[DFT-PBEsol] rhombohedral CoTl2GeO6 [R3, No. 146], substitutional Pb on the Ge site, 1/4 substitution: density of electronic states g(E) within roughly 0.4 eV on either side of the Fermi level = 0.352 states/eV per atom, spin polarization near the Fermi level = -71.22 %, total spin magnetic moment of the cell = 12.6 Bohr magnetons, largest local spin magnetic moment μ_spin = 2.577 Bohr magnetons
[BEEF-vdW] YFeSi [P4/nmm], (100) surface, 8.0 Å film (remark: doubtful: it includes the strain energy of another functional's geometry): specific surface energy = 1.80 J/m^2
[DFT-PBEsol] monoclinic Ag2Zn3Ga2 [C2/m, No. 12], (100) face, 13.0 Å thick: specific surface energy = 1.01 J/m^2
[DFT-PBEsol] BaAgSb [I41md], (100) surface, 9.4 Å film: specific surface energy = 0.78 J/m^2
[optB86b-vdW] Y3RuAl3Sn2 [P31m], neutral Sn vacancy, 27-atom cell: density of electronic states g(E) within roughly 0.4 eV on either side of the Fermi level = 0.440 states/eV per atom
[DFT-PBEsol] tetragonal Pt3PdNi4 [P4mm, No. 99], (110) face, 5.7 Å thick: specific surface energy = 2.37 J/m^2
[HSEsol] Mg2Sc3Ni2, (110) film, about 11 Å thick (on the ordered crystal's own axes) (remark: doubtful): E_vac − EF = 3.65 eV
[DFT-r2SCAN] orthorhombic Hf6Ti6Al3In [Fmm2, No. 42]: atomic volume = 18.9 Å³ per atom
[DFT-r2SCAN] cubic PdNiZnIn [F-43m, No. 216], (110) face, 10.9 Å thick: E_vac − EF = 4.60 eV
[DFT-r2SCAN] tetragonal Ba3In2O4S2 [I4/mmm, No. 139]: E_f = -2.19 eV per atom
[DFT-PBEsol] trigonal PbZnTe2 [P3m1, No. 156], sheet, number of layers: 1: directional harmonic mean hole mass ⟨1/mh*⟩⁻¹ = 1.018 m_e
[r²SCAN+D3(BJ)] Ga2TeSe [C2/m], sheet, 3 layers: VBM depth below vacuum = 5.21 eV